* CoPd (Pmm2), FM spin arrangement: SCAN density of states N(E) averaged over approximately E_F ± 0.2 eV 0.798 states/eV per atom, electron spin polarization in an energy window around E_F -68.95 %, maximum local spin moment 2.100 μ_B; vs experimental value: CoPd (phase not stated): ordered moment 2 μB (for Co, neutron diffraction)
* tetragonal Ruddlesden-Popper Hf₂O₇Sr₃ (I4/mmm), +1.6% (001) biaxial strain: PBE electron effective mass m* 0.53 mₑ